Calculated properties

Compound, Symmetry, Case, Functional, Remark, Result
γ-InSe (R3m) with Sn on 3.12% of the In sites (5.3×10²⁰ cm⁻³), -, "bulk layered crystal, periodic array of neutral dopants, site beside 3 Se and 1 In (in its layer's upper half, along z), at the undoped r2SCAN+rVV10 lattice, lowest competing form, site symmetry 3m", r2SCAN+rVV10, not checked against measurements, energy relative to the preferred form with site symmetry m 0.03 eV; average Sn nearest-neighbor distance 2.779 Å; d_min(Sn–NN) 2.700 Å; maximum Sn–ligand bond length 3.014 Å; shift of Sn away from its nominal lattice site 0.14 Å; total magnetic moment per dopant 0.91 μ_B
non-crystalline In–Ga–Zn oxide with [In]:[Ga]:[Zn] = 2:1:1, -, "O atom (bonded to 1 In, 2 Ga and 1 Zn at 1.86 to 2.14 Å), sample 8, generated by quenching, no defect introduced", r2SCAN, such values missed their lab check; a learned potential made the glass, C_Q(¹⁷O) 2.64 MHz; electric field gradient asymmetry parameter 0.63
AuAl2, Fm-3m, "Ca on Al's site, rich limits set by the pure elements or spontaneous vacancies, ignoring other compounds", RPBE on r2SCAN geometries, not checked against measurements; may not be converged with the cell's size, dissolution energy of Ca from bulk Ca (Au-rich) 0.08 eV; dissolution energy of Ca from bulk Ca (Al-rich) 0.71 eV
hexagonal La2O3, P-3m1, "F–Al complex (F_O–Al_La), charge +1, at a 6-fold site of O, Cs symmetry, local vibrational mode: the highest of 4, mainly a stretch of O-Al", PBEsol at r2SCAN's lattice, "its lab check passed, but had no case like this", "harmonic vibrational frequency (70-site supercell, single k-point) 652 cm^-1"